According to r2SCAN, orthorhombic Al2 As1 Sb1 in Pmm2 has an E_f of -0.4 eV per atom.
At the HSE06+D3 level, monoclinic Ca1 I6 Mg2 in C2/m shows a mass per unit volume of 4.155 g/cc, an average nearest-neighbor distance of 2.944 Å, an a of 18.74 Å, a b-axis lattice constant of 4.259 Å, a lattice constant c of 8.788 Å and a conventional unit-cell parameter β of 104.3 deg.